{"formula": "bare Si(100), with buckled dimers (p(2×2)) versus methylated amorphous SiO2 (a model of SiOCH), with 2.8 Si-CH3 and 1.4 OH per nm²", "case": "initial uptake of GeH4 with no inhibitor, precursor at 10 Pa", "xc": "transition-state theory on optB88-vdW//r2SCAN+rVV10 (no better than guessing on published processes)", "remark": "r2SCAN+rVV10 missed its lab check on sticking probabilities; first steps on ideal surfaces, not a film's selectivity; one patch of a glass that a learned potential made; the slab may have a lower form; this approach missed its lab check on selectivity; uptake on bare Si may be too low", "common logarithm of the uptake rate on bare Si normalized to that on SiOCH at 400 °C": 11.9, "common logarithm of the uptake rate on bare Si normalized to that on SiOCH at 500 °C": 10.3, "common logarithm of the uptake rate on bare Si normalized to that on SiOCH at 600 °C": 8.5}